Calculations on interstitial N at the metastable form of the coincidence interface of Al-terminated θ-CuAl2(001) with Ta-terminated WC-type TaN(0001) (one solute atom per 1.08 nm², matched at 3:15 surface cells, rotated by 15°, TaN strained by 0.1% and -3.7%) with PBEsol (remark: not checked against measurements; an idealized interface, with no sites tried inside the TaN; the clean interface may be only metastable) yield a segregation energy from an interstitial site in bulk CuAl2 (negative if bound) (most stable site) of -0.40 eV.

Calculations on interstitial N at the coincidence interface of Al-terminated θ-CuAl2(001) with Ti(0001) (interfacial solute density of one atom per 1.08 nm², 3:15 surface cells in coincidence at 15°, titanium layer strained by 0.1% and -3.6%) with r2SCAN (remark: not checked against measurements; an idealized interface, with no sites tried inside the Ti; the partner has distorted; the host has moments that may be an artifact; the interface was relaxed in a higher electronic state) yield a segregation energy from an interstitial site in bulk CuAl2 (negative if bound) (most stable site) of -1.91 eV.

With r2SCAN, we obtain for interstitial O at the metastable form of the Σ5 (310)[001] symmetric tilt grain boundary in θ-CuAl2 (solute in its most stable interstitial site, area per solute 0.91 nm²) (remark: not checked against measurements; a lower structure may exist) a segregation energy from an interstitial site in bulk CuAl2 (negative if bound) of -0.35 eV.

With r²SCAN+rVV10, we obtain for interstitial N at the coincidence interface of Al-terminated θ-CuAl2(001) with two sheets of graphene (one solute atom per 1.08 nm², matched at 3:20 surface cells, rotated by 15°, graphene strained by 3.5% and -0.4%) (remark: not checked against measurements; an idealized interface, with no sites tried inside the graphene) a segregation energy from an interstitial site in bulk CuAl2 (negative if bound) (most stable site) of 0.09 eV.